Simulation summary

compound, space group, system, theory, average outward displacement of the defect's nearest neighbors [Å], largest displacement magnitude among host-lattice atoms [Å]
lanthanum copper oxysulfide (LaCuOS), P4/nmm, "neutral vacant La site (Va_La), under +1% of biaxial strain in the (001) plane, 32-atom cell", PBEsol, 0.222, 0.223
GaScMgO4, R3m, "neutral vacant Sc site (Va_Sc), 28-atom cell", r²SCAN, 0.246, 0.366
Sn2GeSeTe2, P3m1, "neutral Ge on the Se site (Ge_Se), 24-atom cell", PBEsol, -0.116, 0.161
ordered In0.5GaAl0.5O3, Cm, "neutral vacant Ga site (Va_Ga) (4-fold site), 30-atom cell", PBEsol, 0.022, 0.324
ScZr2CN2, P3m1, "neutral N vacancy (next to 6 Zr), 24-atom cell", PBEsol, 0.048, 0.051
PdCdLi2, Fm-3m, "neutral Pd on the Cd site (Pd_Cd), 32-atom cell", r²SCAN, -0.124, 0.124
rock-salt lithium fluoride, -, "neutral vacant F site (Va_F), 32-atom cell", PBE, 0.037, 0.037
ordered InSe0.5S0.5, R3m, "neutral Se on the S site (Se_S), 28-atom cell", PBE+D3(BJ), 0.040, 0.044
W2Mo2S7Te, Cm, "neutral S vacancy (site 2 of 7), 24-atom cell", rVV10, -0.032, 0.044
ordered Sn0.75Ge0.25O2, Immm, "neutral vacant O site (Va_O) (site 1 of 3), 24-atom cell", PBEsol, -0.158, 0.559
Ni3S4, I41/amd, "neutral Ni-on-S antisite, 28-atom cell", r²SCAN, 0.115, 0.319
Ti2LaKO6, Amm2, "neutral vacant Ti site (Va_Ti), 40-atom cell", PBEsol, 0.112, 0.292